| Crystal | Symmetry | System | Functional | Remark | Result |
|---|---|---|---|---|---|
| MoP | P-6m2 | dissolved W, rich limits set by the pure elements or spontaneous vacancies, ignoring other compounds | r2SCAN meta-GGA | this method missed its lab check; this route is in doubt | equilibrium activation energy of diffusion by Mo vacancies, from its most stable site (Mo-rich) 6.62 eV; equilibrium activation energy of diffusion by Mo vacancies, from its most stable site (P-rich) 5.21 eV |
| MoSi2 | I4/mmm | dissolved Y, rich limits set by the pure elements or spontaneous vacancies, ignoring other compounds | RPBE on r²SCAN geometries | the same calculation in r2SCAN missed its lab check; may not be converged with the cell's size; this route is in doubt | equilibrium activation energy of diffusion by Mo vacancies, from its most stable site (Mo-rich) 9.65 eV; equilibrium activation energy of diffusion by Mo vacancies, from its most stable site (Si-rich) 7.20 eV |
| orthorhombic Mo2C (dimolybdenum carbide) | Pbcn, no. 60 | dissolved In, Δμ_i ≤ 0 and vacancy E_f ≥ 0 as the only bounds on the rich limits, no limits from other compounds | r2SCAN meta-GGA | this method missed its lab check | equilibrium activation energy of diffusion by Mo vacancies, from its most stable site (Mo-rich) 4.96 eV; equilibrium activation energy of diffusion by Mo vacancies, from its most stable site (C-rich) 4.70 eV |
| Mo3Al | Pm-3n | dissolved Y, rich limits set by the pure elements or spontaneous vacancies, ignoring other compounds | r2SCAN meta-GGA | this method missed its lab check | equilibrium activation energy of diffusion by Mo vacancies, from its most stable site (Mo-rich) 6.31 eV; equilibrium activation energy of diffusion by Mo vacancies, from its most stable site (Al-rich) 5.97 eV |
| MoN | Pnma | dissolved Be, rich limits set by the pure elements or spontaneous vacancies, ignoring other compounds | RPBE on r²SCAN geometries | the same calculation in r2SCAN missed its lab check; the perfect host can distort, which makes this less sure; this route is in doubt | equilibrium activation energy of diffusion by Mo vacancies, from its most stable site (Mo-rich) 2.39 eV; equilibrium activation energy of diffusion by Mo vacancies, from its most stable site (N-rich) 1.95 eV |
| cubic Mo3Si (trimolybdenum silicide) | Pm-3n, no. 223 | dissolved Li, Δμ_i ≤ 0 and vacancy E_f ≥ 0 as the only bounds on the rich limits, no limits from other compounds | r2SCAN meta-GGA | this method missed its lab check | equilibrium activation energy of diffusion by Mo vacancies, from its most stable site (Mo-rich) 4.92 eV; equilibrium activation energy of diffusion by Mo vacancies, from its most stable site (Si-rich) 4.06 eV |